{"compound": "monoclinic RuCo2Cu intermetallic", "space_group": "Cm", "system": "(100) plane strained biaxially by +3%, remaining dimensions unchanged", "method": "PBE", "average nearest-neighbour interatomic distance [angstrom]": 2.546, "minimum first-shell distance around Cu [angstrom]": 2.586}
{"compound": "GeSSe", "system": "ultrathin sheet", "method": "PBEsol", "average nearest-neighbour interatomic distance [angstrom]": 2.447, "distance between the outermost atomic planes [angstrom]": 3.044, "cell length a [angstrom]": 3.474, "lattice parameter b [angstrom]": 6.034, "average nearest-neighbor distance at the 6-coordinate Ge site [angstrom]": 2.478}
{"compound": "tetragonal SnGeO4", "space_group": "P-421m", "system": "applied [100]–[001] shear of +3.38%", "method": "PBEsol", "average nearest-neighbour interatomic distance [angstrom]": 1.924, "minimum first-shell distance around Ge [angstrom]": 1.888, "distance from germanium to the furthest atom in its first coordination sphere [angstrom]": 1.951}
{"compound": "hexagonal CuCo intermetallic", "space_group": "P-6m2", "system": "at the lattice parameters of RhCo", "method": "PBE", "average nearest-neighbour interatomic distance [angstrom]": 2.600, "average nearest-neighbor distance at the 12-coordinate Cu site [angstrom]": 2.628}
{"compound": "cubic ScAg2In intermetallic", "space_group": "Fm-3m", "system": "at the lattice parameters of ScAg2Al", "method": "PBE", "average nearest-neighbour interatomic distance [angstrom]": 2.862, "average nearest-neighbor distance at the 8-coordinate In site [angstrom]": 2.862}
{"compound": "orthorhombic tin telluride (SnTe)", "space_group": "Cmcm", "system": "-1.5% strain along [100], no Poisson relaxation", "method": "rev-vdW-DF2", "average nearest-neighbour interatomic distance [angstrom]": 2.950, "minimum first-shell distance around Te [angstrom]": 2.950, "distance from tellurium to the furthest atom in its first coordination sphere [angstrom]": 3.185}
{"compound": "TiCl3", "system": "sheet", "method": "PBEsol", "average nearest-neighbour interatomic distance [angstrom]": 2.395, "distance between the outermost atomic planes [angstrom]": 2.796, "cell length a [angstrom]": 5.907, "average nearest-neighbor distance at the 6-coordinate Ti site [angstrom]": 2.395}
{"compound": "trigonal gallium aluminum arsenide (Ga2AlAs3)", "space_group": "P3m1", "system": "+2% strain along [11-20], no Poisson relaxation", "method": "PBEsol", "average nearest-neighbour interatomic distance [angstrom]": 2.470, "minimum first-shell distance around Ga [angstrom]": 2.470, "distance from gallium to the furthest atom in its first coordination sphere [angstrom]": 2.490}
{"compound": "BaMnAsCl", "space_group": "Cm", "system": "+3.6% biaxial strain in the (001) plane, other dimensions held", "method": "rev-vdW-DF2", "average nearest-neighbour interatomic distance [angstrom]": 2.713, "minimum first-shell distance around As [angstrom]": 2.633, "distance from arsenic to the furthest atom in its first coordination sphere [angstrom]": 2.702}
{"compound": "MgAl7", "space_group": "R-3m", "system": "on the lattice of GaAl7", "method": "LDA", "average nearest-neighbour interatomic distance [angstrom]": 2.803, "average nearest-neighbor distance at the 12-coordinate Mg site [angstrom]": 2.873}
{"compound": "orthorhombic WNb2 intermetallic", "space_group": "Fmmm", "system": "at the lattice parameters of WMo2", "method": "PBEsol", "average nearest-neighbour interatomic distance [angstrom]": 2.696, "average nearest-neighbor distance at the 8-coordinate Nb site [angstrom]": 2.726}
{"compound": "monoclinic TaW intermetallic", "space_group": "P2/m", "system": "+1% strain along [100], no Poisson relaxation", "method": "r2SCAN", "average nearest-neighbour interatomic distance [angstrom]": 2.752, "minimum first-shell distance around Ta [angstrom]": 2.743, "distance from tantalum to the furthest atom in its first coordination sphere [angstrom]": 3.348}
{"compound": "cubic cobalt oxide (Co3O4)", "space_group": "Fd-3m", "system": "(111) plane strained biaxially by -2.25%, remaining dimensions unchanged", "method": "PBEsol", "remark": "not the ground state", "average nearest-neighbour interatomic distance [angstrom]": 1.865, "minimum first-shell distance around Co [angstrom]": 1.861, "distance from cobalt to the furthest atom in its first coordination sphere [angstrom]": 1.881}
{"compound": "SnTaS2Te2", "system": "ultrathin sheet", "method": "PBEsol", "average nearest-neighbour interatomic distance [angstrom]": 2.611, "distance between the outermost atomic planes [angstrom]": 3.792, "cell length a [angstrom]": 3.538, "lattice parameter b [angstrom]": 6.956, "average nearest-neighbor distance at the 6-coordinate Sn site [angstrom]": 2.873}
{"compound": "tetragonal lead germanide (PbGe4)", "space_group": "I-4m2", "system": "(001) plane strained biaxially by +3.6%, remaining dimensions unchanged", "method": "PBEsol", "average nearest-neighbour interatomic distance [angstrom]": 2.599, "minimum first-shell distance around Pb [angstrom]": 2.741, "distance from lead to the furthest atom in its first coordination sphere [angstrom]": 2.744}
{"compound": "GeTe", "system": "ultrathin sheet", "method": "PBEsol", "average nearest-neighbour interatomic distance [angstrom]": 2.701, "distance between the outermost atomic planes [angstrom]": 3.039, "cell length a [angstrom]": 4.173, "lattice parameter b [angstrom]": 4.236, "average nearest-neighbor distance at the 3-coordinate Te site [angstrom]": 2.810}